Computed values

monoclinic Mn<sub>3</sub>Pt<sub>7</sub> (C2/m, monoclinic), -1% uniaxial strain along [010] by r2SCAN => mean atomic volume 15 Å^3/atom
rhombohedral Ta<sub>6</sub>V<sub>6</sub>PdPt<sub>3</sub> (R3, rhombohedral) by r2SCAN => average DOS within approximately ±0.4 eV of the Fermi level 1.092 states/eV per atom